Calculated properties

r²SCAN+rVV10 run on cubic TaN (100)/rhombohedral LaCuO₂ (011̄2) (remark: this method failed a lab check: work of separation) finished: work of separation = 1.37 J/m²
HSE06 run on Ba₆SbP₃ (P2₁/m) finished: calculated least direct gap = 1.09 eV, calculated band gap with spin-orbit coupling = 1.05 eV
r²SCAN+rVV10 run on tetragonal Hf₃Ge (110)/cubic Cu₃NbS₄ (110) (remark: this method failed a lab check: work of separation) finished: work of separation = 2.85 J/m²
r²SCAN+rVV10 run on Mo (110) on rock salt-structured CaO (110) finished: spacing = 2.27 Å
r2SCAN run on Ni₃Si/SiGe (001) interface finished: interface energy = 1.04 J/m²
r²SCAN+rVV10 with HSE06 band edges run on PtSTe on HfS3 (remark: this method failed a lab check: barrier for holes) finished: hole barrier from the lower sheet into the upper = -1.54 eV
HSE06 + spin-orbit coupling run on Al₀.₁₂₅Ga₀.₈₇₅As₀.₈₁₂₅P₀.₁₈₇₅/GaAs₀.₃₇₅P₀.₆₂₅ interface, strained to GaAs₀.₆₂₅P₀.₃₇₅ (001) finished: electron barrier from the first layer into the second = 0.0501 eV, hole barrier from the first layer into the second = 0.134 eV, calculated first layer's gap = 1.72 eV, calculated second layer's gap = 1.91 eV
r²SCAN+rVV10 with HSE06 band edges run on rock-salt CdO (100) on top of orthorhombic Li₂PdO₂ (001) finished: valence offset (film less substrate) = -0.178 eV, conduction offset (film less substrate) = -2.55 eV
r²SCAN+rVV10 with HSE06 band edges run on Cu3Au(111) on TiO2(101) (anatase structure) finished: electron barrier = 0.207 eV
r²SCAN+rVV10 run on trigonal Ta₂C (0001)/tetragonal HfO₂ (101) finished: shortest distance across = 2.20 Å, interface dipole = 0.968 eV
r²SCAN+rVV10 run on cubic BaF₂ (110)/cubic SnTe (110), coincidence cell 2 finished: work of separation = 0.321 J/m², shortest distance across = 2.60 Å, interface dipole = -1.45 eV
r2SCAN run on Nb5Sn (C2/m) finished: volume = 18.5 Å³/atom
r²SCAN+rVV10 run on antifluorite Ir₂P (111)/hexagonal ZnO (0001)B, coincidence cell 2 finished: shortest distance across = 2.19 Å, interface dipole = -0.446 eV
r²SCAN+rVV10 with HSE06 band edges run on sillenite Bi₁₂SiO₂₀ (100) on top of monoclinic TaON (100) finished: valence offset (film less substrate) = -0.255 eV, conduction offset (film less substrate) = 0.0381 eV
r2SCAN run on MnFe₂Sn₃ (Cmmm) finished: density = 7.74 g/cm³, energy above competing phases = 40 meV/atom, cohesive energy = 3.70 eV/atom, states at Fermi level = 0.62 per eV per atom
r²SCAN+rVV10 run on Pm-3m ThRh3(100) on P4/mmm Sr2Nb5O9(001) finished: work of separation = 2.71 J/m², shortest distance across = 2.50 Å, contact potential = 0.611 eV
r²SCAN+rVV10 run on R-3m Sb(0001) on Fm-3m TiN(100) finished: work of separation = 0.652 J/m², shortest distance across = 3.02 Å, contact potential = 1.47 eV
r2SCAN run on TaSi₂/AlGaAs₂ (110) interface finished: interface energy = 1.48 J/m²
r²SCAN+rVV10 with HSE06 band edges run on rock-salt KH (110) on top of cubic Ge (110), coincidence cell 4 finished: valence offset (film less substrate) = -3.30 eV, conduction offset (film less substrate) = 0.535 eV
r²SCAN+rVV10 with HSE06 band edges run on cubic PbS (100) on top of orthorhombic YBO₃ (100) finished: valence offset (film less substrate) = 2.98 eV, conduction offset (film less substrate) = -3.69 eV
r²SCAN+rVV10 run on orthorhombic CaCl₂ (010)/rhombohedral B₆P (101̄1), coincidence cell 2 finished: work of separation = 0.641 J/m², shortest distance across = 1.89 Å, interface dipole = -1.02 eV
r²SCAN with HSE06 band edges run on film of Ir₃Mo on a-ZrO₂ (remark: a learned potential made the glass; doubtful) finished: hole barrier = 3.26 eV
r²SCAN+rVV10 with HSE06 band edges run on orthorhombic AgCuS (010) on top of cubic LaAlO₃ (110) finished: valence offset (film less substrate) = 1.50 eV, conduction offset (film less substrate) = -2.24 eV
r²SCAN+rVV10 with HSE06 band edges run on tetragonal BaWO₄ (001) on top of cubic SrMnO₃ (100) finished: valence offset (film less substrate) = -0.871 eV, conduction offset (film less substrate) = 3.39 eV